DFT results

formula  case  method  remark  result
Si (silicon)  Ni(i)  r²SCAN  may be far off, from a poor partition  nickel Bader net charge at a total defect charge of 0 -0.22 e
a-Si3N4 slab terminated by NH2 (4.3 nm⁻²) and NH (4.3 nm⁻²)  reaction N-H* + Si(nPr)Cl3 → N-Si(nPr)Cl2* + HCl (Si(nPr)Cl3 = trichloro(propyl)silane), 1.16 nm² supercell, gas pressure 10 Pa  transition-state theory on r2SCAN+rVV10  this method missed its lab check on sticking probabilities; its edge-sharing tetrahedra may be unusually reactive; one patch of a glass that a learned potential made; the slab has a lower form  log10(r_net / s⁻¹) per site at 150 °C, competing reactions neglected -2.4; log10(r_net / s⁻¹) per site at 250 °C, competing reactions neglected -2.5; log10(r_net / s⁻¹) per site at 350 °C, competing reactions neglected -2.6; log10(r_net / s⁻¹) per site at 450 °C, competing reactions neglected -2.6
bare Pt(111) slab  one impact of a neutral 6.8 eV Xe atom, θ_i = 45° from the normal, impact parameters b_1 = 0.97 Å and b_2 = 1.34 Å (both top-layer Pt), T_s = 0 K, depth = 0 at the topmost host atom, negative above  r2SCAN molecular dynamics  one trajectory, not a mean  slab KE at t = 1.3 fs 0.00 eV; slab KE at t = 24 fs 0.00 eV; slab KE at t = 44.4 fs 0.00 eV; slab KE at t = 64.8 fs 0.00 eV; slab KE at t = 85.7 fs 0.02 eV; slab KE at t = 108.2 fs 0.18 eV
pristine AlN (10-10) facet  O atom (bonded to Mo, and to Al of the surface) of intact adsorbed MoO2Cl2, adsorbed at an areal density of 1.08/nm²  r2SCAN+rVV10  partly dissociated, with a bond stretched by over 18%; at best metastable, as a reacted form is lower  r(O-Mo) 1.78 Å; O–Al(surf) bond length 1.84 Å; perpendicular height above the outermost heavy atom of the adsorbate-free substrate 1.6 Å